Computed values

crystal & case & functional & remark & result \\
\hline
the gas-phase reaction BH3(NHMe2) → BH3 + HNMe2 & - & PBE0-D3(BJ) & this method missed its lab check & bond dissociation enthalpy at 298 K 161.6 kJ/mol; reaction entropy at 298 K and 1 bar 155 J/(mol K) \\
gas-phase reaction ZrEtCl3 → ZrCl3 + Et & - & PBE0-D3(BJ) & not checked against measurements & bond dissociation enthalpy at 298 K 267.7 kJ/mol; reaction entropy at 298 K and 1 bar 171 J/(mol K) \\
the gas-phase reaction Cu(guan)2 → Cu(guan) + guan & guan: N,N'-diisopropyl-2-dimethylamidoguanidinato & ωB97M-V//PBE0-D3(BJ) & not checked against measurements & bond dissociation enthalpy at 298 K 282.6 kJ/mol; Gibbs energy of reaction at 298 K and 1 bar 217 kJ/mol; Gibbs energy of reaction at 500 K and 1 bar 171 kJ/mol; Gibbs energy of reaction at 700 K and 1 bar 126 kJ/mol \\
gas-phase reaction Zr(NCO)4 → Zr(NCO)3 + NCO & - & CCSD(T)//PBE0-D3(BJ) & not checked against measurements & bond dissociation enthalpy at 298 K 497.1 kJ/mol \\
gas-phase reaction InCl2(NEtMe) → InCl2 + NEtMe & - & ωB97M-V//PBE0-D3(BJ) & not checked against measurements & bond dissociation enthalpy at 298 K 233.4 kJ/mol; Gibbs energy of reaction at 298 K and 1 bar 177 kJ/mol; Gibbs energy of reaction at 500 K and 1 bar 138 kJ/mol; Gibbs energy of reaction at 700 K and 1 bar 98 kJ/mol \\
gas-phase reaction BCpMe2 → BCpMe + Me & - & r2SCAN-D4//PBE0-D3(BJ) & not checked against measurements & bond dissociation enthalpy at 298 K 365.1 kJ/mol \\
gas-phase reaction SiH3(SMe) → SiH3 + SMe & - & ωB97M(2)//PBE0-D3(BJ) & not checked against measurements & bond dissociation enthalpy at 298 K 352.3 kJ/mol \\
gas-phase reaction Al(EtCp)3 → Al(EtCp)2 + EtCp & - & ωB97M-V//PBE0-D3(BJ) & not checked against measurements & bond dissociation enthalpy at 298 K 274.4 kJ/mol; Gibbs energy of reaction at 298 K and 1 bar 212 kJ/mol; Gibbs energy of reaction at 500 K and 1 bar 166 kJ/mol; Gibbs energy of reaction at 700 K and 1 bar 121 kJ/mol \\
gas-phase reaction Cu(tfac) → Cu + tfac & tfac: trifluoroacetylacetonato & ωB97M-V//PBE0-D3(BJ) & not checked against measurements & bond dissociation enthalpy at 298 K 346.0 kJ/mol; Gibbs energy of reaction at 298 K and 1 bar 303 kJ/mol; Gibbs energy of reaction at 500 K and 1 bar 274 kJ/mol; Gibbs energy of reaction at 700 K and 1 bar 245 kJ/mol \\
gas-phase reaction Be(OiPr)2 → Be(OiPr) + OiPr & - & PBE0-D3(BJ) & not checked against measurements & bond dissociation enthalpy at 298 K 491.6 kJ/mol; reaction entropy at 298 K and 1 bar 173 J/(mol K) \\
gas-phase reaction In(acac) → In + acac & acac: acetylacetonato & CCSD(T)//PBE0-D3(BJ) & not checked against measurements; spin-orbit coupling is treated only roughly & bond dissociation enthalpy at 298 K 371.7 kJ/mol \\
gas-phase reaction Cu(hfac)(CO) → Cu(hfac) + CO & hfac: hexafluoroacetylacetonato & PBE0-D3(BJ) & this method missed its lab check & bond dissociation enthalpy at 298 K 161.1 kJ/mol; reaction entropy at 298 K and 1 bar 148 J/(mol K) \\
the gas-phase reaction Pd(dmap)2 → Pd(dmap) + dmap & dmap: 1-dimethylamino-2-propoxo & r2SCAN-D4//PBE0-D3(BJ) & not checked against measurements & bond dissociation enthalpy at 298 K 393.3 kJ/mol \\
the gas-phase reaction AsH2(NHtBu) → AsH2 + NHtBu & - & ωB97M(2)//PBE0-D3(BJ) & not checked against measurements & bond dissociation enthalpy at 298 K 256.1 kJ/mol \\
gas-phase reaction BMe2(SiMe3) → BMe2 + SiMe3 & - & PBE0-D3(BJ) & not checked against measurements & bond dissociation enthalpy at 298 K 337.8 kJ/mol; reaction entropy at 298 K and 1 bar 170 J/(mol K) \\
gas-phase reaction AlCl2(NCO) → AlCl2 + NCO & - & ωB97M-V//PBE0-D3(BJ) & not checked against measurements & bond dissociation enthalpy at 298 K 505.0 kJ/mol; Gibbs energy of reaction at 298 K and 1 bar 457 kJ/mol; Gibbs energy of reaction at 500 K and 1 bar 422 kJ/mol; Gibbs energy of reaction at 700 K and 1 bar 388 kJ/mol \\
gas-phase reaction WCp2H2 → WCp2H + H & - & PBE0-D3(BJ) & not checked against measurements & bond dissociation enthalpy at 298 K 299.1 kJ/mol; reaction entropy at 298 K and 1 bar 126 J/(mol K) \\
gas-phase reaction Hf(SiH3)(OMe)3 → Hf(SiH3)(OMe)2 + OMe & - & PBE0-D3(BJ) & not checked against measurements & bond dissociation enthalpy at 298 K 499.6 kJ/mol; reaction entropy at 298 K and 1 bar 181 J/(mol K) \\
gas-phase reaction Ni(dmp)2 → Ni(dmp) + dmp & dmp: 3-dimethylaminopropyl & ωB97M(2)//PBE0-D3(BJ) & not checked against measurements; far from the other functionals & bond dissociation enthalpy at 298 K 371.3 kJ/mol \\
gas-phase reaction GaH2(NEt2) → GaH(NEt2) + H & - & r2SCAN-D4//PBE0-D3(BJ) & not checked against measurements & bond dissociation enthalpy at 298 K 330.0 kJ/mol \\
gas-phase reaction In(dmamp) → In + dmamp & dmamp: 1-dimethylamino-2-methyl-2-propoxo & ωB97M-V//PBE0-D3(BJ) & not checked against measurements; spin-orbit coupling is treated only roughly & bond dissociation enthalpy at 298 K 366.9 kJ/mol; Gibbs energy of reaction at 298 K and 1 bar 325 kJ/mol; Gibbs energy of reaction at 500 K and 1 bar 296 kJ/mol; Gibbs energy of reaction at 700 K and 1 bar 266 kJ/mol \\
gas-phase reaction Cr(nacnac)3 → Cr(nacnac)2 + nacnac & nacnac: N,N'-dimethyl-2,4-pentanediiminato & ωB97M-V//PBE0-D3(BJ) & not checked against measurements & bond dissociation enthalpy at 298 K 296.6 kJ/mol; Gibbs energy of reaction at 298 K and 1 bar 220 kJ/mol; Gibbs energy of reaction at 500 K and 1 bar 168 kJ/mol; Gibbs energy of reaction at 700 K and 1 bar 116 kJ/mol \\
gas-phase reaction Y(dmap)3 → Y(dmap)2 + dmap & dmap: 1-dimethylamino-2-propoxo & r2SCAN-D4//PBE0-D3(BJ) & not checked against measurements; the functionals disagree widely & bond dissociation enthalpy at 298 K 489.4 kJ/mol \\
the gas-phase reaction Ti(NEtMe)(OMe)3 → Ti(OMe)3 + NEtMe & - & CCSD(T)//PBE0-D3(BJ) & not checked against measurements & bond dissociation enthalpy at 298 K 303.6 kJ/mol \\
gas-phase reaction Rh(EtCp)(C2H4)2 → Rh(C2H4)2 + EtCp & - & PBE0-D3(BJ) & not checked against measurements & bond dissociation enthalpy at 298 K 325.5 kJ/mol; reaction entropy at 298 K and 1 bar 211 J/(mol K) \\
gas-phase reaction SbH2(NH2) → SbH2 + NH2 & - & PBE0-D3(BJ) & not checked against measurements & bond dissociation enthalpy at 298 K 248.3 kJ/mol; reaction entropy at 298 K and 1 bar 145 J/(mol K) \\
gas-phase reaction Nb(CF3)Cl4 → NbCl4 + CF3 & - & ωB97M-V//PBE0-D3(BJ) & not checked against measurements & bond dissociation enthalpy at 298 K 135.6 kJ/mol; Gibbs energy of reaction at 298 K and 1 bar 81 kJ/mol; Gibbs energy of reaction at 500 K and 1 bar 44 kJ/mol; Gibbs energy of reaction at 700 K and 1 bar 9 kJ/mol \\
the gas-phase reaction SnMe2(OH)2 → SnMe(OH)2 + Me & - & ωB97M-V//PBE0-D3(BJ) & - & bond dissociation enthalpy at 298 K 285.8 kJ/mol; Gibbs energy of reaction at 298 K and 1 bar 238 kJ/mol; Gibbs energy of reaction at 500 K and 1 bar 205 kJ/mol; Gibbs energy of reaction at 700 K and 1 bar 172 kJ/mol \\
the gas-phase reaction BMe2Ph → BMe2 + Ph & - & r2SCAN-D4//PBE0-D3(BJ) & not checked against measurements & bond dissociation enthalpy at 298 K 448.6 kJ/mol \\
gas-phase reaction Ir(EtCp)(chd) → Ir(chd) + EtCp & chd: 1,3-cyclohexadiene & ωB97M-V//PBE0-D3(BJ) & not checked against measurements & bond dissociation enthalpy at 298 K 532.2 kJ/mol; Gibbs energy of reaction at 298 K and 1 bar 466 kJ/mol; Gibbs energy of reaction at 500 K and 1 bar 420 kJ/mol; Gibbs energy of reaction at 700 K and 1 bar 374 kJ/mol \\
gas-phase reaction Ti(NMe2)3(StBu) → Ti(NMe2)3 + StBu & - & ωB97M(2)//PBE0-D3(BJ) & not checked against measurements & bond dissociation enthalpy at 298 K 347.7 kJ/mol \\
gas-phase reaction Ru(C6H6)(chd) → Ru(C6H6) + chd & chd: 1,3-cyclohexadiene & ωB97M(2)//PBE0-D3(BJ) & not checked against measurements; far from the other functionals & bond dissociation enthalpy at 298 K 397.0 kJ/mol \\